First-principles data

crystal	system	method	remark	initial-state Ga 2p core-level shift ΔEB with respect to the perfect crystal for the atom at 2.7 Å from the defect centre [eV]	initial-state Ga 2p core-level binding energy shift relative to the pristine crystal, averaged over 2 atoms at 2.9 Å from the defect center (lower value of 2 inequivalent site types at that distance) [eV]	initial-state ΔEB(Ga 2p) w.r.t. perfect crystal (avg. of 2 atoms at r = 2.9 Å from defect center, higher-valued of 2 site types at this r) [eV]	initial-state Ga 2p core-level shift ΔEB with respect to the perfect crystal for the atom at 3.1 Å from the defect centre [eV]	Ga 2p core-electron binding energy shift ΔCEBE referenced to defect-free bulk (initial-state model, mean of 2 atoms at a distance of 3.5 Å from the defect centre) [eV]	Ga 2p core-electron binding energy shift ΔCEBE referenced to defect-free bulk (initial-state model, mean of 2 atoms at a distance of 3.6 Å from the defect centre) [eV]
alpha-GaN	substitutional F on the N site next to substitutional Be on the Ga site, defect charge of -1	r2SCAN	such values missed their lab check, which had only other elements	0.26	-0.45	-0.36	-0.41	-0.48	-0.39